Computed values

[AM05+SOC] TiV3 [P4/mmm, No. 123], at the lattice parameters of TiNb3: density of states within about 0.2 eV of the Fermi level = 2.315 states/eV per atom, largest spin moment on one atom = 0.787 μB, largest orbital moment on one atom, in size = 0.016 μB
[vdW-DF-cx] CaIrAu [Imma]: density of states within about 0.2 eV of the Fermi level = 0.762 states/eV per atom
[DFT (PBEsol)] WTi2VC4 [R3m, No. 160]: density of states within about 0.2 eV of the Fermi level = 0.416 states/eV per atom, shear modulus (Hill average) = 210.9 GPa, Young's modulus (Hill average) = 515.8 GPa, elastic constant C11 = 588.0 GPa, elastic constant C12 = 152.5 GPa, elastic constant C13 = 191.7 GPa
[HSE06 hybrid DFT] Sc2Co2MnFeGe4 [C222, No. 21] (remark: not the ground state): density of states within about 0.2 eV of the Fermi level = 0.276 states/eV per atom, spin polarisation near the Fermi level = -36.43 %, largest spin moment on one atom = 3.935 μB
[LDA (VWN)] TaAu5 [C2/m, No. 12], +1.5% equibiaxial strain in (001): density of states within about 0.2 eV of the Fermi level = 0.478 states/eV per atom
[r2SCAN+SOC] Ag4Al3 [Immm], -2% biaxial strain in the (001) plane: density of states within about 0.2 eV of the Fermi level = 0.227 states/eV per atom
[r2SCAN+rVV10+SOC] NbWSe2Te2 [P-6m2, No. 187]: density of states within about 0.2 eV of the Fermi level = 0.660 states/eV per atom
[mBEEF] LaZn3 [P63/mmc, No. 194]: density of states within about 0.2 eV of the Fermi level = 0.725 states/eV per atom
[DFT-LDA] ScRhPt2 [P4/mmm, No. 123]: density of states within about 0.2 eV of the Fermi level = 0.854 states/eV per atom, mean Fermi velocity = 4.183 10⁵ m/s
[SOGGA] Au2CuSb2Sn [R3m, No. 160]: density of states within about 0.2 eV of the Fermi level = 0.340 states/eV per atom
[DFT (PBEsol)] BaPt3 [R-3m, No. 166], uniaxial strain ∥ [11-20]: -4.5%, transverse dimensions constant: density of states within about 0.2 eV of the Fermi level = 0.572 states/eV per atom, mean Fermi velocity = 5.187 10⁵ m/s, energy relative to the unstrained cell = 41.90 meV/atom, uniaxial stress, positive in tension = -12.50 GPa
[MS-PBEl] InGa2N2As [Imm2, No. 44], (001) in-plane biaxial strain of +1.5%, no out-of-plane cell relaxation: density of states within about 0.2 eV of the Fermi level = 0.139 states/eV per atom, energy relative to the unstrained cell = 5.287 meV/atom, mean in-plane stress, positive in tension = 3.243 GPa
[r2SCAN meta-GGA] Cd2SnGeAs4 [I-42m]: density of states within about 0.2 eV of the Fermi level = 0.065 states/eV per atom
[r2SCAN+SOC] TiRuPtAl [F-43m, No. 216]: density of states within about 0.2 eV of the Fermi level = 0.824 states/eV per atom
[AM05] WTi2Pt [P4/mmm, No. 123]: density of states within about 0.2 eV of the Fermi level = 0.612 states/eV per atom, mean Fermi velocity = 3.984 10⁵ m/s
[LAK] Ti3Ru4Al [Pmmm, No. 47]: density of states within about 0.2 eV of the Fermi level = 0.353 states/eV per atom
[HSE03] NbSiAs [P4/nmm, No. 129], (110) in-plane biaxial strain of -3%, no out-of-plane cell relaxation: density of states within about 0.2 eV of the Fermi level = 0.171 states/eV per atom, energy relative to the unstrained cell = 44.07 meV/atom, mean in-plane stress, positive in tension = -15.99 GPa
[HSE06 hybrid DFT] Ca2Zn2SiGe [P-6m2, No. 187]: density of states within about 0.2 eV of the Fermi level = 0.123 states/eV per atom
[DFT (PBEsol)] Al3B2P4Sb [R3m, No. 160]: density of states within about 0.2 eV of the Fermi level = 0.177 states/eV per atom
[PBEsol+SOC] Zr2ZnAl [Cmmm, No. 65]: density of states within about 0.2 eV of the Fermi level = 0.706 states/eV per atom, mean Fermi velocity = 3.496 10⁵ m/s
[DFT (PBEsol)] LaSc2NS2 [P-3m1]: density of states within about 0.2 eV of the Fermi level = 0.344 states/eV per atom, shear modulus (Hill average) = 70.35 GPa, Young's modulus (Hill average) = 176.5 GPa, elastic constant C11 = 191.9 GPa, elastic constant C12 = 71.25 GPa, elastic constant C13 = 86.58 GPa
[DFT (PBEsol)] V4GaSnC2 [P-6m2]: density of states within about 0.2 eV of the Fermi level = 0.619 states/eV per atom
[r2SCAN meta-GGA] BiTeO [I4/mmm], on the lattice of BiSeO: density of states within about 0.2 eV of the Fermi level = 0.068 states/eV per atom
[r2SCAN meta-GGA] Sb2Al3P5 [I-4m2, No. 119], P = 3 GPa: density of states within about 0.2 eV of the Fermi level = 0.134 states/eV per atom
[DFT (PBEsol)] RhCuAl6 [P4/mmm]: density of states within about 0.2 eV of the Fermi level = 0.399 states/eV per atom
[rev-vdW-DF2] Pd5Ge2Si3 [P4/mmm, No. 123], at the lattice parameters of Ru5Ge2Si3: density of states within about 0.2 eV of the Fermi level = 0.310 states/eV per atom
[MS-B86bl] VPbO2 [R-3m, No. 166]: density of states within about 0.2 eV of the Fermi level = 0.555 states/eV per atom, mean Fermi velocity = 3.096 10⁵ m/s, spin polarisation near the Fermi level = 85.78 %, largest spin moment on one atom = 1.737 μB
[HSE06 hybrid DFT] PdCuZn [I4mm, No. 107] (remark: doubtful: it relaxed to a cell whose proportions differ from the given one's by over 8%): density of states within about 0.2 eV of the Fermi level = 0.301 states/eV per atom, mean Fermi velocity = 9.115 10⁵ m/s, elastic constant C11 = 106.7 GPa, elastic constant C12 = 148.8 GPa, elastic constant C13 = 129.3 GPa, elastic constant C33 = 162.4 GPa
[vdW-DF3-opt1] ReRh2 [Cmcm], at 7.5 GPa: density of states within about 0.2 eV of the Fermi level = 0.626 states/eV per atom
[DFT-LDA] TiIn [P4/mmm, No. 123]: density of states within about 0.2 eV of the Fermi level = 0.862 states/eV per atom, mean Fermi velocity = 3.488 10⁵ m/s, Drude plasma energy (mean over directions) = 4.118 eV, Drude plasma energy (in the basal plane) = 4.427 eV, Drude plasma energy (along c) = 3.417 eV, resistivity times mean free path, ρλ (mean over directions) = 11.65 10⁻¹⁶ Ω m²
[r2SCAN meta-GGA] Ir2AgZn4 [Cmmm, No. 65]: density of states within about 0.2 eV of the Fermi level = 0.245 states/eV per atom
[PBEsol+SOC] Zr3V3SiAs2 [P-62m, No. 189], at the lattice parameters of Zr3Ti3SiAs2: density of states within about 0.2 eV of the Fermi level = 0.787 states/eV per atom, largest spin moment on one atom = 1.041 μB, largest orbital moment on one atom, in size = 0.024 μB